DFT results

diamond-cubic Ge in Fd-3m, In_Ge–V_Ge center, at the measured lattice, charge -2, spin 1/2, about C2h symmetry, nucleus: Ge with 4 Ge at 2.44 to 2.45 Å, 4.13 Å from the atom with the most spin, mean of 4 alike, the lower in isotropic coupling's size of 2 such; r²SCAN on HSE06 geometries (remark: probably depends on the cell's size; sensitive to the k-mesh; the isotropic part lacks core polarization); isotropic hyperfine coupling A_iso of the ⁷³Ge nucleus: -3.45 MHz; anisotropic ⁷³Ge hyperfine coupling constant b (A∥ = a + 2b): -1.32 MHz